DFT results

1. low-density a-InGaZnO4 model with ρ = 4.75 g·cm⁻³, Zn atom (bonded to 3 O; 3.40 Å from the defect) at interstitial H (charge -1; as a hydroxyl; nearest metals Zn at 2.4 Å, In at 2.7 Å, Ga at 3.0 Å, Zn at 3.4 Å and Zn at 4.0 Å): LAK on r2SCAN geometries (remark: such values missed their lab check; a learned potential made the glass; metals trap two of the electrons, and in HSE06 such forms are almost never as stable as charge +1; includes a lasting rearrangement of the glass) quadrupole coupling C_Q of ⁶⁷Zn 47.0 MHz